At the DFT-r2SCAN level, Ba$_{5}$P$_{3}$O$_{12}$Br (P6$_{3}$/m, hexagonal) shows an electron density of states mass of 0.64 m_e, an effective density of conduction states at 300 K of 1.3e+19 per cm³, a distance to the next conduction band of 0.15 eV, a hole mass of 8.6 m_e, a hole density of states mass of 12 m_e and an effective density of valence states at 300 K of 1e+21 per cm³.
At the DFT-r2SCAN level, Ba2YAuO6 (Fm-3m) shows an electron density of states mass of 4.7 m_e, an effective density of conduction states at 300 K of 2.5e+20 per cm³, a distance to the next conduction band of 0.00 eV, a hole mass of 4.7 m_e, a hole density of states mass of 14 m_e and an effective density of valence states at 300 K of 1.3e+21 per cm³.
According to DFT-r2SCAN, Rb2KPuF6 (C2/m) has an electron density of states mass of 28 m_e, an effective density of conduction states at 300 K of 3.8e+21 per cm³, a distance to the next conduction band of its spin of 0.05 eV, a distance to the conduction bottom of the other spin of 0.42 eV, a hole density of states mass of 30 m_e and an effective density of valence states at 300 K of 4.1e+21 per cm³.
According to r2SCAN+rVV10, C$_{8}$H$_{21}$NO$_{4}$S (P$\bar{1}$, triclinic) has an electron density of states mass of 1.3 m_e, an effective density of conduction states at 300 K of 3.9e+19 per cm³, a distance to the next conduction band of 0.55 eV, a hole mass of 10 m_e, a hole density of states mass of 8.6 m_e and an effective density of valence states at 300 K of 6.3e+20 per cm³.
According to DFT-r2SCAN, PtLi$_{2}$H$_{6}$ (Fm$\bar{3}$m, cubic) has an electron density of states mass of 0.85 m_e, an effective density of conduction states at 300 K of 2e+19 per cm³, a distance to the next conduction band of 4.78 eV, a hole mass of 0.69 m_e, a hole density of states mass of 4.7 m_e and an effective density of valence states at 300 K of 2.5e+20 per cm³.
At the DFT-r2SCAN level, RuBiTe (P2$_{1}$/c, monoclinic) shows an electron density of states mass of 1.9 m_e, an effective density of conduction states at 300 K of 6.6e+19 per cm³, a distance to the next conduction band of 0.00 eV, a hole mass of 0.56 m_e, a hole density of states mass of 0.86 m_e and an effective density of valence states at 300 K of 2e+19 per cm³.
At the DFT-r2SCAN level, LuHS (P-6m2) shows an electron density of states mass of 0.32 m_e, an effective density of conduction states at 300 K of 4.4e+18 per cm³, a distance to the next conduction band of 2.23 eV, a hole mass of 0.23 m_e, a hole density of states mass of 0.30 m_e and an effective density of valence states at 300 K of 4e+18 per cm³.
According to r2SCAN+rVV10, SnHfSe$_{3}$ (Pnma, orthorhombic) has an electron density of states mass of 2.1 m_e, an effective density of conduction states at 300 K of 7.5e+19 per cm³, a distance to the next conduction band of 0.00 eV, a hole mass of 0.64 m_e, a hole density of states mass of 1.1 m_e and an effective density of valence states at 300 K of 2.9e+19 per cm³.
According to r2SCAN+U, TlVS$_{2}$O$_{8}$ (P$\bar{3}$, trigonal) has an electron density of states mass of 5.2 m_e, an effective density of conduction states at 300 K of 3e+20 per cm³, a distance to the next conduction band of its spin of 2.00 eV, a distance to the conduction bottom of the other spin of 1.30 eV, a hole mass of 5.8 m_e and a hole density of states mass of 8.0 m_e.
At the DFT-r2SCAN level, TaIrMgO$_{6}$ (P4$_{2}$nm, tetragonal) shows an electron density of states mass of 10 m_e, an effective density of conduction states at 300 K of 8.2e+20 per cm³, a distance to the next conduction band of its spin of 0.00 eV, a hole mass of 6.3 m_e, a hole density of states mass of 10 m_e and an effective density of valence states at 300 K of 8.1e+20 per cm³.
According to r2SCAN+rVV10, ThPb$_{3}$Na$_{2}$S$_{6}$ (C2/m, monoclinic) has an electron density of states mass of 0.45 m_e, an effective density of conduction states at 300 K of 7.6e+18 per cm³, a distance to the next conduction band of 0.31 eV, a hole mass of 0.55 m_e, a hole density of states mass of 0.55 m_e and an effective density of valence states at 300 K of 1e+19 per cm³.
According to DFT-r2SCAN, Bi$_{2}$Sr$_{2}$O$_{7}$ (Imma, orthorhombic) has an electron density of states mass of 0.31 m_e, an effective density of conduction states at 300 K of 4.2e+18 per cm³, a distance to the next conduction band of 2.43 eV, a hole mass of 2.5 m_e, a hole density of states mass of 6.2 m_e and an effective density of valence states at 300 K of 3.8e+20 per cm³.
At the r2SCAN+rVV10 level, KOsONCl5 (P21/m) shows an electron density of states mass of 22 m_e, an effective density of conduction states at 300 K of 2.6e+21 per cm³, a distance to the next conduction band of its spin of 0.00 eV, a hole mass of 5.6 m_e, a hole mass within layers of 3.8 m_e and a hole density of states mass of 9.2 m_e.
According to DFT-r2SCAN, Na$_{2}$K$_{4}$TeO$_{6}$ (P2$_{1}$/c, monoclinic) has an electron density of states mass of 0.46 m_e, an effective density of conduction states at 300 K of 7.8e+18 per cm³, a distance to the next conduction band of 1.36 eV, a hole mass of 14 m_e, a hole density of states mass of 12 m_e and an effective density of valence states at 300 K of 1e+21 per cm³.
At the r2SCAN+rVV10 level, NdDyH2I4 (P-6m2) shows an electron density of states mass of 4.3 m_e, an effective density of conduction states at 300 K of 2.2e+20 per cm³, a distance to the next conduction band of 0.37 eV, a hole mass of 1.6 m_e, a hole density of states mass of 2.3 m_e and an effective density of valence states at 300 K of 8.8e+19 per cm³.
According to r2SCAN+rVV10, Mg$_{2}$TeSe (I$\bar{4}$2d, tetragonal) has an electron density of states mass of 0.20 m_e, an effective density of conduction states at 300 K of 2.3e+18 per cm³, a distance to the next conduction band of 0.21 eV, a hole mass of 1.5 m_e, a hole density of states mass of 2.0 m_e and an effective density of valence states at 300 K of 7.1e+19 per cm³.
According to DFT-r2SCAN, NiBa$_{2}$H$_{6}$ (Cmce, orthorhombic) has an electron density of states mass of 1.5 m_e, an effective density of conduction states at 300 K of 4.5e+19 per cm³, a distance to the next conduction band of 0.00 eV, a hole mass of 1.5 m_e, a hole density of states mass of 16 m_e and an effective density of valence states at 300 K of 1.6e+21 per cm³.
According to DFT-r2SCAN, Ca2Zn2As3 (C2/m) has an electron density of states mass of 0.57 m_e, an effective density of conduction states at 300 K of 1.1e+19 per cm³, a distance to the next conduction band of 0.33 eV, a hole mass of 0.38 m_e, a hole density of states mass of 0.97 m_e and an effective density of valence states at 300 K of 2.4e+19 per cm³.
According to DFT-r2SCAN, In$_{2}$AgLiS$_{4}$ (I$\bar{4}$2m, tetragonal) has an electron density of states mass of 0.23 m_e, an effective density of conduction states at 300 K of 2.7e+18 per cm³, a distance to the next conduction band of 1.78 eV, a hole mass of 1.1 m_e, a hole density of states mass of 3.5 m_e and an effective density of valence states at 300 K of 1.6e+20 per cm³.
According to r2SCAN+U, V$_{2}$YCaO$_{6}$ (P2$_{1}$, monoclinic) has an electron density of states mass of 10 m_e, an effective density of conduction states at 300 K of 8.5e+20 per cm³, a distance to the next conduction band of its spin of 0.04 eV, a hole mass of 6.3 m_e, a hole density of states mass of 11 m_e and an effective density of valence states at 300 K of 9e+20 per cm³.
According to r2SCAN+rVV10, AgLa$_{2}$NaSe$_{4}$ (P2/m, monoclinic) has an electron density of states mass of 1.2 m_e, an effective density of conduction states at 300 K of 3.5e+19 per cm³, a distance to the next conduction band of 0.02 eV, a hole mass of 0.64 m_e, a hole density of states mass of 2.3 m_e and an effective density of valence states at 300 K of 8.9e+19 per cm³.
According to DFT-r2SCAN, LuNa$_{9}$Si$_{4}$S$_{12}$ (C2, monoclinic) has an electron density of states mass of 3.3 m_e, an effective density of conduction states at 300 K of 1.5e+20 per cm³, a distance to the next conduction band of 0.11 eV, a hole mass of 4.1 m_e, a hole density of states mass of 5.6 m_e and an effective density of valence states at 300 K of 3.3e+20 per cm³.
According to r2SCAN+rVV10, La$_{2}$Cl$_{5}$ (P2$_{1}$/m, monoclinic) has an electron density of states mass of 5.2 m_e, an effective density of conduction states at 300 K of 2.9e+20 per cm³, a distance to the next conduction band of its spin of 0.02 eV, a hole mass of 22 m_e, a hole density of states mass of 13 m_e and an effective density of valence states at 300 K of 1.1e+21 per cm³.
According to r2SCAN+rVV10, ScRb$_{3}$Sb$_{2}$Te$_{6}$ (C2/m, monoclinic) has an electron density of states mass of 1.5 m_e, an effective density of conduction states at 300 K of 4.8e+19 per cm³, a distance to the next conduction band of 0.23 eV, a hole mass of 0.51 m_e, a hole density of states mass of 3.8 m_e and an effective density of valence states at 300 K of 1.8e+20 per cm³.
At the DFT-r2SCAN level, PdNaCsH$_{2}$ (I4mm, tetragonal) shows an electron density of states mass of 1.9 m_e, an effective density of conduction states at 300 K of 6.8e+19 per cm³, a distance to the next conduction band of 1.50 eV, a hole mass of 0.70 m_e, a hole density of states mass of 1.9 m_e and an effective density of valence states at 300 K of 6.6e+19 per cm³.
At the DFT-r2SCAN level, RbLuP2O7 (P21/c) shows an electron density of states mass of 0.52 m_e, an effective density of conduction states at 300 K of 9.3e+18 per cm³, a distance to the next conduction band of 1.16 eV, a hole mass of 14 m_e, a hole density of states mass of 8.9 m_e and an effective density of valence states at 300 K of 6.6e+20 per cm³.
According to r2SCAN+rVV10, C18H12N2O6 (P-1) has an electron density of states mass of 8.6 m_e, an effective density of conduction states at 300 K of 6.3e+20 per cm³, a distance to the next conduction band of 0.00 eV, a hole mass of 4.8 m_e, a hole density of states mass of 6.1 m_e and an effective density of valence states at 300 K of 3.8e+20 per cm³.
According to r2SCAN+U, V$_{3}$Na$_{5}$F$_{14}$ (Cccm, orthorhombic) has an electron density of states mass of 23 m_e, an effective density of conduction states at 300 K of 2.8e+21 per cm³, a distance to the next conduction band of its spin of 0.00 eV, a hole density of states mass of 24 m_e, an effective density of valence states at 300 K of 3e+21 per cm³ and a distance to the next valence band of its spin of 0.00 eV.
According to r2SCAN+rVV10, Na2InCl5 (Cmcm) has an electron density of states mass of 0.66 m_e, an effective density of conduction states at 300 K of 1.4e+19 per cm³, a distance to the next conduction band of 0.35 eV, a hole mass of 1.5 m_e, a hole density of states mass of 4.5 m_e and an effective density of valence states at 300 K of 2.4e+20 per cm³.
According to r2SCAN+rVV10, C$_{11}$H$_{15}$N$_{5}$O$_{3}$S (P2$_{1}$, monoclinic) has an electron density of states mass of 9.4 m_e, an effective density of conduction states at 300 K of 7.2e+20 per cm³, a distance to the next conduction band of 0.00 eV, a hole mass of 16 m_e, a hole density of states mass of 10 m_e and an effective density of valence states at 300 K of 7.9e+20 per cm³.
At the DFT-r2SCAN level, OsCuBaO$_{6}$ (C2, monoclinic) shows an electron density of states mass of 8.2 m_e, an effective density of conduction states at 300 K of 5.9e+20 per cm³, a distance to the next conduction band of its spin of 0.01 eV, a hole mass of 3.3 m_e, a hole density of states mass of 3.7 m_e and an effective density of valence states at 300 K of 1.8e+20 per cm³.
According to r2SCAN+rVV10, OsSrLi$_{2}$Cl$_{8}$ (P$\bar{1}$, triclinic) has an electron density of states mass of 15 m_e, an effective density of conduction states at 300 K of 1.4e+21 per cm³, a distance to the next conduction band of its spin of 0.06 eV, a hole mass of 18 m_e, a hole density of states mass of 11 m_e and an effective density of valence states at 300 K of 9.2e+20 per cm³.